First-principles data

| compound | space group | case | method | remark | result |
|---|---|---|---|---|---|
| gaseous GeF3(NH2)⁻ | - | doublet, anion of: aminotrifluorogermane | ωB97X-D3(BJ) | - | zero-point energy 0.859 eV; lowest harmonic wavenumber 143 cm-1; highest harmonic wavenumber 3651 cm-1 |
| h-BN | P6_3/mmc | nitrogen–boron divacancy (v_{N}–v_{B}), at the measured lattice, charge -1, spin 1/2, about C2v symmetry, nucleus: N with 2 B at 1.39 to 1.40 Å, with the most spin, mean of 2 alike | r2SCAN on HSE06 geometries | the sign means little, as η is near 1 | quadrupole coupling eQVzz/h of ¹⁴N -0.86 MHz |